DFT results

When a W_Zr center (6-fold site) in eta-Zr4Ru2N (1 of 16 replaced) is calculated with r²SCAN (remark: doubtful), the substitution energy is 0.82 eV. We ran PET-OMat-S (machine-learned potential) on the (110) surface of B2 AlRu (Pm-3m) (6.3 Å film) and found that its E_surf is 2.11 J/m². When a P_i^{0} center in cristobalite-type boron orthophosphate (I-4) (30 atoms per supercell) is calculated with mBJ, the total magnetization of the cell is 1 μB and the largest local spin magnetic moment μ_spin is 0.412 μB. As measured, ZnS (P63mc) has a band gap of 3.91 eV (2H, 2 K, gap at Gamma). We ran PW91 on 2H-zinc monosulfide and found that its calculated max. energy gap near EF is 2.258 eV and its calculated occupied-unoccupied gap is 2.258 eV. When an Al_In^{0} center (site 2 of 2) in rhombohedral In2GaAlS6 (R3) (vs. pure elements, 30 atoms/cell) is calculated with LDA (remark: doubtful: it includes the strain energy of another functional's geometry), the ΔEf is -0.98 eV. When triclinic Sn4Se5S3 (P1) is calculated with PET-MAD-S 1.6 (machine-learned potential), the ΔH_mix relative to SnS2 (I-42d) and SnSe2 (I-42d) is 1.882 meV/atom. When cubic Ba3CaTi4O12 (Im-3m) is calculated with PBE0, the calculated band-gap energy is 3.90 eV. When cubic Si5Ge3 (P-43m) is calculated with RPBE, the average volume per atom is 21.9 Å3/atom. We ran PET-OMAD-S (machine-learned potential) on orthorhombic Mg3ZnS4 (Cmmm) and found that its average volume per atom is 17.0 Å3/atom. When a 2D form of TiW3Te6S2 is calculated with r²SCAN (remark: doubtful), the E_vac − EF is 4.76 eV. When a neutral Zn-on-Cd antisite (site 1 of 2) in Mg2Cd2ZnTe5 (Cm) (30-atom cell) is calculated with PBEsol+D3, the calculated max. energy gap near EF is 1.377 eV and the calculated occupied-unoccupied gap is 1.377 eV. We ran r²SCAN on the tetragonal magnesium dicarbide (001) surface (I4/mmm) (16.9 Å slab) and found that its valence band maximum below the vacuum level is 6.98 eV. When monoclinic Ag3AuAs4O12 (C2) is calculated with PBE+D4, the average electron effective mass is 0.59 m₀. When orthorhombic Ti2N2O (Cmc2_1) is calculated with MACE-MPA-0+D3(BJ) (machine-learned potential), the G_VRH is 23.40 GPa and the E_Hill is 55.85 GPa. When the B1 cadmium monoxide (001) surface (11.6 Å slab) is calculated with revPBE+D3(BJ) (remark: doubtful), the E_vac − EF is 4.57 eV. We ran rev-vdW-DF2 on a 2D form of monoclinic SnCuO2 (Cm) (2L) (remark: doubtful: the k-mesh, or the interpolation on it, may be too coarse) and found that its D(E) averaged from about 0.2 eV below to about 0.2 eV above EF is 0.295 states/eV per atom. We ran PBE+D3(BJ) on a Sb_S center (site 6 of 7) in trigonal NbMo3S7Se (P3m1) (1 of 21 replaced) (remark: doubtful) and found that its D(E) averaged from about 0.4 eV below to about 0.4 eV above EF is 0.186 states/eV per atom. We ran LAK on a Sn_Na^{0} center in hexagonal NaSnP (P6_3mc) (vs. pure elements, 24 atoms/cell) (remark: doubtful: it includes the strain energy of another functional's geometry) and found that its ΔEf is 2.52 eV. When the tetragonal CoAgAl2 (110) surface (P4mm) (6.8 Å slab) is calculated with GGA-PBEsol, the D(E) averaged from about 0.2 eV below to about 0.2 eV above EF is 0.585 states/eV per atom and the largest local spin magnetic moment μ_spin is 0.000 μB. When the monoclinic InGa4PSb4 (010) surface (Cm) (4.3 Å slab) is calculated with GGA-PBEsol, the electron affinity χ is 3.88 eV. When the rhombohedral CdSnSeTe (11-20) surface (R3m) (4.3 Å slab) is calculated with GGA-PBEsol, the E_surf is 0.20 J/m². Experiment gives SrCO3 (Pnma) a formation enthalpy of -291.4 kcal/mol, or -2.527 eV/atom (strontianite). We ran SevenNet-0 (machine-learned potential) on strontianite (strontium carbonate) and found that its enthalpy of formation is -2.34 eV per atom. We ran GGA-PBE on Mn2FeCo5 (I4/mmm) and found that its D(E) averaged from about 0.4 eV below to about 0.4 eV above EF is 0.935 states/eV per atom, its spin polarisation in the vicinity of the Fermi level is -19.62 % and its largest local spin magnetic moment μ_spin is 2.934 μB. We ran WC on the (111) surface of fluorite-type CoSi2 (Fm-3m) (12.3 Å film) (remark: doubtful: it includes the strain energy of another functional's geometry) and found that its E_surf is 1.67 J/m².